Computed values

NiNb2O6 (space group P21/c); r2SCAN+U; density 5.51 g/cm³; energy above competing phases 23 meV/atom
Rb$_{6}$PdGe$_{4}$Cl$_{24}$ (space group C2/m); r2SCAN; density 2.71 g/cm³; energy above competing phases 17 meV/atom; cohesive energy 3.04 eV/atom
RbAg$_{3}$Au$_{2}$ (space group P6/mmm); r2SCAN; density 9.92 g/cm³; energy above competing phases 53 meV/atom; cohesive energy 2.81 eV/atom; states at Fermi level 0.22 per eV per atom
Li$_{2}$AgAu (space group Fm-3m); PBEsol; density 9.07 g/cm³; energy above competing phases -7 meV/atom; states at Fermi level 0.28 per eV per atom
FeMo$_{3}$S$_{4}$ (space group P-1); r2SCAN; density 5.77 g/cm³; energy above competing phases 24 meV/atom; cohesive energy 4.87 eV/atom
Zr$_{2}$(BO$_{4}$)(AsO$_{4}$) (space group I-4m2); r2SCAN; density 5.13 g/cm³; energy above competing phases 83 meV/atom; cohesive energy 6.32 eV/atom
La3Sm9Sc7Ga9Al3SbO48 (space group R3); r2SCAN; density 5.98 g/cm³
Sc2MoGeC (space group Cmcm); r2SCAN; density 5.70 g/cm³; cohesive energy 5.66 eV/atom; states at Fermi level 0.608 per eV per atom
HfSBr (space group R3m); optB86b-vdW; density 6.97 g/cm³; energy above competing phases 158 meV/atom; states at Fermi level 0.78 per eV per atom
Sc$_{8}$O$_{7}$ (space group P-3m1); r2SCAN; density 4.40 g/cm³; energy above competing phases 79 meV/atom; cohesive energy 6.40 eV/atom; states at Fermi level 0.43 per eV per atom
HfZrC2 (space group R-3m); r2SCAN; density 9.54 g/cm³; energy above competing phases 3 meV/atom; cohesive energy 7.88 eV/atom; states at Fermi level 0.12 per eV per atom
RbCuO (space group R-3c); r2SCAN+U; density 3.96 g/cm³; energy above competing phases 91 meV/atom
SnGe$_{2}$O$_{6}$ (space group P-31m); r2SCAN; density 6.57 g/cm³; energy above competing phases 21 meV/atom; cohesive energy 4.93 eV/atom
Ga2SnSe3 (space group P3m1); r2SCAN+rVV10; density 5.07 g/cm³; energy above competing phases 45 meV/atom; cohesive energy 3.50 eV/atom
Co$_{2}$OsGe$_{4}$ (space group I4$_{1}$/a); r2SCAN; density 9.92 g/cm³; energy above competing phases 49 meV/atom; cohesive energy 4.76 eV/atom; states at Fermi level 0.05 per eV per atom
ZrTi$_{2}$GeN (space group Cmcm); PBEsol; density 6.39 g/cm³; energy above competing phases 52 meV/atom; states at Fermi level 0.40 per eV per atom
Hf$_{4}$NH$_{5}$ (space group R3m); r2SCAN; density 12.23 g/cm³; energy above competing phases 19 meV/atom; cohesive energy 4.99 eV/atom; states at Fermi level 0.24 per eV per atom
Sn$_{2}$TeSe (space group R3m); r2SCAN+rVV10; density 6.26 g/cm³; energy above competing phases 30 meV/atom; cohesive energy 3.39 eV/atom
tiemannite (HgSe); r2SCAN+rVV10; density 8.00 g/cm³; cohesive energy 1.95 eV/atom; states at Fermi level 0.007 per eV per atom; vs expt.: density = 8.25 g/cm³ (300 K), cohesive energy = 344 kJ/mol (heats of formation)
VRuRh$_{5}$Ir (space group Immm); r2SCAN; density 13.07 g/cm³; energy above competing phases 40 meV/atom; cohesive energy 5.86 eV/atom; states at Fermi level 0.89 per eV per atom
TlBi$_{3}$Te$_{2}$I$_{6}$ (space group C2); r2SCAN+rVV10; density 6.12 g/cm³; cohesive energy 2.44 eV/atom
Ba$_{9}$Mn$_{7}$O$_{20}$ (space group C2/c); r2SCAN; density 5.95 g/cm³; energy above competing phases 21 meV/atom; cohesive energy 5.32 eV/atom
LiMgIn2S4 (space group Imma); r2SCAN; density 4.15 g/cm³; cohesive energy 3.53 eV/atom; states at Fermi level 0.222 per eV per atom
CoNi3Si8 (space group R-3m); r2SCAN; density 4.97 g/cm³; energy above competing phases 11 meV/atom; cohesive energy 5.06 eV/atom; states at Fermi level 0.20 per eV per atom